DFT results

Compound	Space group	Case	Functional	Remark	Result
Sc3AlInN5	Imm2	-	PBE	doubtful: it includes the strain energy of another functional's geometry	ΔH_mix relative to Sc3In2N5 (Immm) and Sc3Al2N5 (Immm) 39.53 meV per atom
ordered In0.5Ga0.5S	R3m, No. 160	2D sheet, 3 ML	PBE+D3(BJ)	doubtful	ionization potential 6.26 eV
boron thiophosphate(100)	I-4, No. 82	t_film = 13.2 Å	SevenNet-0+D3(BJ) (machine-learned potential)	-	γ_surf 0.57 J m⁻²
KSc3VP4	P-43m, No. 215	neutral missing vanadium atom (Va_V), 36-atom host supercell, chemical potentials taken from the elemental phases	PET-OMAD-S (machine-learned potential)	-	ΔEf 1.68 eV
Zn2SSe	R3m	(11-20) surface, 7.8 Å film	PBE+D3(BJ)	doubtful: it includes the strain energy of another functional's geometry	γ_surf 0.58 J m⁻²
CuPt-ordered InAlP2	R3m	(11-20) surface, 6.0 Å film	PBE	-	ionization potential 5.55 eV
ordered AlP0.5As0.5(100)	Pmn2_1, No. 31	t_film = 3.9 Å	PBEsol	-	ionization potential 5.86 eV
ordered Ga0.5Al0.5As	P3m1, No. 156	Mg dopant on an Al site (Mg_Al) (site 2 of 2), sublattice concentration 1/8	PBE	doubtful: it includes the strain energy of another functional's geometry	energy of substitution 0.72 eV
Fe3Cu3Al2	R-3m	-	SevenNet-0 (machine-learned potential)	-	formation enthalpy -0.09 eV per atom
zinc-blende copper(I) bromide(110)	-	t_film = 3.9 Å	PET-MAD-S 1.6 (machine-learned potential)	-	γ_surf 0.14 J m⁻²
B2 TiFe(110)	-	t_film = 8.2 Å	r2SCAN+rVV10	-	electronic density of states near the Fermi level (within about 0.2 eV) 0.781 states/eV per atom
Fe2Co3Ni3	Fmmm, No. 69	Al dopant on a Ni site (Al_Ni) (next to 6 Co, 4 Fe and 2 Ni), 16.7% Al doping	PBEsol	-	lattice constant a 7.002 angstrom; unit cell dimension b 6.902 angstrom; length of lattice vector c 7.107 angstrom; mean distance between the dopant and its 12 nearest neighbours 2.496 angstrom; volume change per atom 1.415 %
NaLi2TlTe3	P4/mmm, No. 123	-	r²SCAN	doubtful: the cell and its end members may not have kept one structure	ΔH_mix relative to Li3TlTe3 (Pm-3m) and Na3TlTe3 (Pm-3m) 3.405 meV per atom
TaWGe2Si2	Cm	-	r²SCAN	-	mass density 10.63 g cm⁻³; average distance from each atom to its closest neighbor 2.664 angstrom; lattice constant a 8.781 angstrom; unit cell dimension b 3.290 angstrom; length of lattice vector c 12.83 angstrom; lattice angle β of the conventional cell 107.3 deg
ordered Mg0.5Zn0.5O(11-20)	P3m1, No. 156	t_film = 4.9 Å	PBE	-	ionization potential 5.59 eV
Ti3Nb3Al2C4	P3m1	Hg substituting for Al (next to 6 Al and 6 Nb), 25% Hg	PW91	-	electronic density of states near the Fermi level (within about 0.4 eV) 0.367 states/eV per atom
Al2NP	R-3m	-	PBEsol	-	lattice constant a 3.137 angstrom; length of lattice vector c 16.62 angstrom; mass density 3.481 g cm⁻³; average distance from each atom to its closest neighbor 2.218 angstrom; shortest interatomic distance 2.149 angstrom
NiSbS	P213	-	PBE	doubtful: it includes the strain energy of another functional's geometry	formation enthalpy -0.26 eV per atom
silver sulfide	Cmcm, No. 63	-	PBE	-	lattice constant a 4.601 angstrom; unit cell dimension b 7.420 angstrom; length of lattice vector c 7.957 angstrom
boron nitride	Fmm2, No. 42	2D sheet, 1 ML	LDA	-	electron band mass 0.93 m_e
In2GaP2As	Imm2	-	PBE	-	lattice constant a 4.148 angstrom; unit cell dimension b 4.165 angstrom; length of lattice vector c 17.71 angstrom; mass density 4.734 g cm⁻³; average distance from each atom to its closest neighbor 2.517 angstrom; shortest interatomic distance 2.446 angstrom
TiB	Pnma	(010) surface, 9.1 Å film	PBEsol	-	average distance from each atom to its closest neighbor 2.024 angstrom; distance between the top and bottom atomic planes of the slab 7.685 angstrom; shortest interatomic distance 1.714 angstrom
TiTaRu2(110)	P4/mmm, No. 123	t_film = 8.7 Å	RPBE	doubtful	electronic density of states near the Fermi level (within about 0.2 eV) 0.713 states/eV per atom
HfZrSi2SeS	Imm2, No. 44	-	PBEsol	-	average distance between Hf and its 9 nearest neighbours 2.758 angstrom